DFT results

We ran r2SCAN meta-GGA on C solute at the (11$\bar{2}$2)[1$\bar{1}$00] symmetrical tilt grain boundary in hcp Ru (most stable interstitial segregation site, A = 0.95 nm² per solute atom) (remark: this method missed its lab check) and found that its segregation energy with respect to the interstitial solute in bulk Ru (negative if bound) is -0.87 eV.